Simulation summary

melt-quenched amorphous SiC$_{4.556}$ (2.303 g/cm3) by r2SCAN+rVV10 (remark: a learned potential made the glass; this method failed its lab check; its conductivities tend to be low) -> κ$_{AF}$ at 300 K 1.24 W/(m K), 300 K thermal diffusivity 0.696 mm²/s
melt-quenched amorphous Hf–Lu–O–N (27.5 at.% Hf, 12.9 at.% Lu, 29.8 at.% O and 29.8 at.% N) by r2SCAN+rVV10 (remark: a learned potential made the glass; this method failed its lab check; its conductivities tend to be low) -> κ$_{AF}$ at 300 K 0.737 W/(m K), 300 K thermal diffusivity 0.317 mm²/s
melt-quenched amorphous GeSeS (atomic ratio Ge:Se:S = 10:76:14) by r2SCAN+rVV10 (remark: a learned potential made the glass; this method failed its lab check; its conductivities tend to be low) -> κ$_{AF}$ at 300 K 0.127 W/(m K), 300 K thermal diffusivity 0.0989 mm²/s
melt-quenched amorphous InSiTe (atomic ratio In:Si:Te = 17:22:61) by r2SCAN+rVV10 (remark: a learned potential made the glass; this method failed its lab check; its conductivities tend to be low) -> κ$_{AF}$ at 300 K 0.117 W/(m K), 300 K thermal diffusivity 0.106 mm²/s
melt-quenched amorphous Si–Ta–O (15.4 at.% Si, 15.4 at.% Ta and 69.2 at.% O) by r2SCAN+rVV10 (remark: a learned potential made the glass; this method failed its lab check; its conductivities tend to be low) -> κ$_{AF}$ at 300 K 0.612 W/(m K), 300 K thermal diffusivity 0.321 mm²/s
melt-quenched amorphous Si–Al–O–N (32.5 at.% Si, 3.6 at.% Al, 51.1 at.% O and 12.8 at.% N) by r2SCAN+rVV10 (remark: a learned potential made the glass; this method failed its lab check; its conductivities tend to be low) -> κ$_{AF}$ at 300 K 1.02 W/(m K), 300 K thermal diffusivity 0.551 mm²/s
amorphous Ga30Ge25Se33Te12 by r2SCAN+rVV10 (remark: a learned potential made the glass; this method failed its lab check; its conductivities tend to be low) -> κ$_{AF}$ at 300 K 0.225 W/(m K), 300 K thermal diffusivity 0.151 mm²/s
melt-quenched amorphous Si–Sr–Zr–Al–O (20.7 at.% Si, 8 at.% Sr, 5.5 at.% Zr, 2.2 at.% Al and 63.6 at.% O) by r2SCAN+rVV10 (remark: a learned potential made the glass; this method failed its lab check; its conductivities tend to be low) -> κ$_{AF}$ at 300 K 0.679 W/(m K), 300 K thermal diffusivity 0.352 mm²/s
melt-quenched amorphous Zr–Bi–W–O (16 at.% Zr, 8 at.% Bi, 8 at.% W and 68 at.% O) by r2SCAN+rVV10 (remark: a learned potential made the glass; this method failed its lab check; its conductivities tend to be low) -> κ$_{AF}$ at 300 K 0.651 W/(m K), 300 K thermal diffusivity 0.303 mm²/s
melt-quenched amorphous Zr–Mg–O (22.2 at.% Zr, 16.7 at.% Mg and 61.1 at.% O) by r2SCAN+rVV10 (remark: a learned potential made the glass; this method failed its lab check; its conductivities tend to be low) -> κ$_{AF}$ at 300 K 1.06 W/(m K), 300 K thermal diffusivity 0.419 mm²/s
melt-quenched amorphous SiC$_{0.167}$N$_{0.115}$ (2.483 g/cm3) by r2SCAN+rVV10 (remark: a learned potential made the glass; this method failed its lab check; its conductivities tend to be low) -> κ$_{AF}$ at 300 K 0.771 W/(m K), 300 K thermal diffusivity 0.424 mm²/s
melt-quenched amorphous Ti–Nb–Si–La–O (22.4 at.% Ti, 6.5 at.% Nb, 2 at.% Si, 1.6 at.% La and 67.5 at.% O) by r2SCAN+rVV10 (remark: a learned potential made the glass; this method failed its lab check; its conductivities tend to be low) -> κ$_{AF}$ at 300 K 1.00 W/(m K), 300 K thermal diffusivity 0.413 mm²/s
amorphous Ta74Zr21Si5 oxide by r2SCAN+rVV10 (remark: a learned potential made the glass; this method failed its lab check; its conductivities tend to be low) -> κ$_{AF}$ at 300 K 0.680 W/(m K), 300 K thermal diffusivity 0.309 mm²/s
melt-quenched amorphous Si–Ca–Zr–O–N (26.1 at.% Si, 9.4 at.% Ca, 5.3 at.% Zr, 33.2 at.% O and 26 at.% N) by r2SCAN+rVV10 (remark: a learned potential made the glass; this method failed its lab check; its conductivities tend to be low) -> κ$_{AF}$ at 300 K 0.898 W/(m K), 300 K thermal diffusivity 0.431 mm²/s
melt-quenched amorphous Ta–Ti–Bi–O (16.8 at.% Ta, 11.2 at.% Ti, 3.1 at.% Bi and 68.9 at.% O) by r2SCAN+rVV10 (remark: a learned potential made the glass; this method failed its lab check; its conductivities tend to be low) -> κ$_{AF}$ at 300 K 0.770 W/(m K), 300 K thermal diffusivity 0.326 mm²/s
melt-quenched amorphous Si–Al–O (30.5 at.% Si, 3.4 at.% Al and 66.1 at.% O) by r2SCAN+rVV10 (remark: a learned potential made the glass; this method failed its lab check; its conductivities tend to be low) -> κ$_{AF}$ at 300 K 0.934 W/(m K), 300 K thermal diffusivity 0.556 mm²/s